DFT results

compound  space group  observed  method  result
orthorhombic Ca-Mo-Cu compound Ca₂MoCu  Cmcm, orthorhombic  -  DFT (r2SCAN)  highest magnetic moment on any atom 0.07 Bohr magnetons; J_s 0.00 T; absolute value of the spin polarization at E_F 1 %; magnetic energy difference ΔE = E_other − E_FM (lowest-energy other order) 15 meV per magnetic atom
CsCuFe2Se4  Pma2  -  DFT (r2SCAN)  highest magnetic moment on any atom 3.33 Bohr magnetons; J_s 0.00 T; magnetic energy difference ΔE = E_other − E_FM (lowest-energy other order) -397.2 meV per magnetic atom
tetragonal barium manganese nitride Ba₂Mn₅N₅  I4/m, tetragonal  -  DFT (r2SCAN)  highest magnetic moment on any atom 3.06 Bohr magnetons; J_s 0.00 T; absolute value of the spin polarization at E_F 0.00 %
tetragonal Fe-Co compound Fe₂Co  I4/mmm, tetragonal  Fe2Co (phase not stated): saturation magnetisation = 2.43 T (298 K, saturation induction, approximate composition)  DFT (r2SCAN)  highest magnetic moment on any atom 2.94 Bohr magnetons; J_s 2.51 T; absolute value of the spin polarization at E_F 14 %; magnetic energy difference ΔE = E_other − E_FM (lowest-energy other order) 279 meV per magnetic atom